AuCu₂Zn (100) surface in I-4m2, No. 119, 5.6 Å film
functional: HSEsol
density of states N(E) averaged over approximately EF ± 0.2 eV: 0.240 states/eV per atom

Ba₃MnN₃ (0001) surface in P6₃/m, No. 176, 5.4 Å film
functional: optPBE-vdW
density of states N(E) averaged over approximately EF ± 0.2 eV: 0.682 states/eV per atom
DOS spin polarization near EF: 6.20 %
largest local spin magnetic moment μ_spin: 0.010 μB

Sr2NiCu in P63/mmc, (10-10) surface, 7.2 Å film
functional: HSEsol
remark: doubtful
density of states N(E) averaged over approximately EF ± 0.2 eV: 0.715 states/eV per atom

CaFeNiAs₂ in I-4m2, No. 119
functional: WC
remark: not the ground state
density of states N(E) averaged over approximately EF ± 0.2 eV: 0.647 states/eV per atom
DOS spin polarization near EF: -15.33 %
largest local spin magnetic moment μ_spin: 1.990 μB

Hf3Te2 in I4/mmm, sheet, 3 layers
functional: HSE06+D3(BJ)
density of states N(E) averaged over approximately EF ± 0.2 eV: 0.290 states/eV per atom

Ir₂In₃ in P-3m1, No. 164
functional: DFT (LDA)
density of states N(E) averaged over approximately EF ± 0.2 eV: 0.588 states/eV per atom

Y₂Cu₂Ga (100) surface in Cmmm, No. 65, 8.1 Å film
functional: DFT-r2SCAN
density of states N(E) averaged over approximately EF ± 0.2 eV: 0.791 states/eV per atom

BaAu2GaGe in P4/nmm, (100) surface, 4.6 Å film
functional: HSE12s+SOC
remark: doubtful
density of states N(E) averaged over approximately EF ± 0.2 eV: 0.353 states/eV per atom

LaIrAs₂, (11-20)-cut slab, about 10 Å thick (on the ordered crystal's own axes), with Y for the outermost La
functional: DFT-r2SCAN
density of states N(E) averaged over approximately EF ± 0.2 eV: 0.431 states/eV per atom

TaNi2Al in Fm-3m, (110) surface, 12.6 Å film
functional: r²SCAN+rVV10
density of states N(E) averaged over approximately EF ± 0.2 eV: 0.599 states/eV per atom

YNiP2 in I-4m2, (100) surface, 9.4 Å film
functional: DFT-HSE06
density of states N(E) averaged over approximately EF ± 0.2 eV: 0.332 states/eV per atom

YRuSb₂ in P4/nmm, No. 129
functional: r²SCAN+SOC
density of states N(E) averaged over approximately EF ± 0.2 eV: 0.371 states/eV per atom

InSe, (001)-cut slab, about 9 Å thick, with Pb for the outermost In
functional: DFT-PBEsol
density of states N(E) averaged over approximately EF ± 0.2 eV: 0.298 states/eV per atom

YNi₂Zn (001) surface in Pmma, No. 51, 13.0 Å film
functional: DFT-HSE06
density of states N(E) averaged over approximately EF ± 0.2 eV: 0.430 states/eV per atom

L12 PuPd₃ (111) surface, 7.0 Å film
functional: DFT-r2SCAN
density of states N(E) averaged over approximately EF ± 0.2 eV: 3.465 states/eV per atom

Ti₂Ni₃Cu₃ (10-10) surface in R32, No. 155, 9.8 Å film
functional: DFT-PBEsol
density of states N(E) averaged over approximately EF ± 0.2 eV: 0.683 states/eV per atom

BaCo2Ga5 in Immm, (100) surface, 8.1 Å film
functional: DFT-PBEsol
remark: doubtful
density of states N(E) averaged over approximately EF ± 0.2 eV: 0.626 states/eV per atom

La₃Ni₄Si₂ (110) surface in C2/m, No. 12, 14.9 Å film
functional: DFT (LDA)
density of states N(E) averaged over approximately EF ± 0.2 eV: 0.814 states/eV per atom

Ru₅Co₃ in P3m1, No. 156
functional: DFT-r2SCAN
density of states N(E) averaged over approximately EF ± 0.2 eV: 0.937 states/eV per atom
DOS spin polarization near EF: -8.80 %
largest local spin magnetic moment μ_spin: 1.931 μB

Heusler NbNi2Ga in Fm-3m, (110) surface, 6.3 Å film
functional: DFT (LDA)
density of states N(E) averaged over approximately EF ± 0.2 eV: 0.971 states/eV per atom

MnRh₅Cu₂ (100) surface in I4/mmm, No. 139, 5.6 Å film
functional: DFT-r2SCAN
density of states N(E) averaged over approximately EF ± 0.2 eV: 1.252 states/eV per atom
DOS spin polarization near EF: 25.84 %
largest local spin magnetic moment μ_spin: 4.152 μB

KRh₂P₂ (100) surface in I4/mmm, No. 139, 7.8 Å film
functional: MS-B86bl
density of states N(E) averaged over approximately EF ± 0.2 eV: 0.676 states/eV per atom

PtVMoSe₆ in Cm, No. 8, 2D slab, 2 layers
functional: DFT-HSE06
density of states N(E) averaged over approximately EF ± 0.2 eV: 0.277 states/eV per atom

HfAlC₂ in P4/mmm, No. 123
functional: HISS
density of states N(E) averaged over approximately EF ± 0.2 eV: 0.487 states/eV per atom
average vF: 5.092 10⁵ m/s

Hf₂IrPd, (001)-cut slab, about 9 Å thick (on the ordered crystal's own axes), with Rh for the outermost Ir
functional: DFT-HSE06
density of states N(E) averaged over approximately EF ± 0.2 eV: 0.535 states/eV per atom

NbCoP (10-10) surface in P-62m, No. 189, 15.6 Å film
functional: HISS
density of states N(E) averaged over approximately EF ± 0.2 eV: 0.519 states/eV per atom

Nb₂Co₃Zn₂ in R-3m, No. 166
functional: BLYP
density of states N(E) averaged over approximately EF ± 0.2 eV: 0.487 states/eV per atom
DOS spin polarization near EF: 16.70 %
largest local spin magnetic moment μ_spin: 0.865 μB

Ta₂Pd₃ (110) surface in I4/mmm, No. 139, 4.0 Å film
functional: DFT-r2SCAN
density of states N(E) averaged over approximately EF ± 0.2 eV: 0.933 states/eV per atom

Ti₃Sn (100) surface in I4/mmm, No. 139, 6.0 Å film
functional: DFT-PBEsol
density of states N(E) averaged over approximately EF ± 0.2 eV: 1.410 states/eV per atom

Sc₄Ni₂GaGe₄ (110) surface in C2/m, No. 12, 11.4 Å film
functional: HSE12s
density of states N(E) averaged over approximately EF ± 0.2 eV: 0.400 states/eV per atom

Ta3MoGa2C2 in P3m1, (11-20) surface, 7.7 Å film
functional: HISS+SOC
density of states N(E) averaged over approximately EF ± 0.2 eV: 0.363 states/eV per atom

MnAl in I41/amd, (101) surface, 9.9 Å film
functional: DFT-PBEsol
density of states N(E) averaged over approximately EF ± 0.2 eV: 0.759 states/eV per atom
DOS spin polarization near EF: -20.72 %
largest local spin magnetic moment μ_spin: 3.399 μB